First-principles data

MgO [Fm-3m], Sc on Mg's site next to a vacancy of Mg, charge +1, spin 1, about C2v symmetry, nucleus: Sc with 6 O at 2.04 to 2.18 Å, part of the defect, 4.6 Å from the atom with the most spin by HSE06 hybrid DFT (remark: transition-metal guests' couplings missed their lab check; HSE06, which gave the structure, may spread the hole too far) → isotropic ⁴⁵Sc hyperfine coupling a -0.10 MHz, axial ⁴⁵Sc hyperfine coupling b (A∥ = a + 2b) 0.13 MHz
Si2N2O [Cmc21], Sc on Si's site, charge +1, spin 1, about C1 symmetry, nucleus: Sc with 1 O at 1.85 Å and 4 N at 1.97 to 2.87 Å, part of the defect, 2.17 Å from the atom with the most spin by PBEsol on HSE06 geometries (remark: transition-metal guests' couplings missed their lab check) → isotropic ⁴⁵Sc hyperfine coupling a -5.60 MHz, axial ⁴⁵Sc hyperfine coupling b (A∥ = a + 2b) 0.16 MHz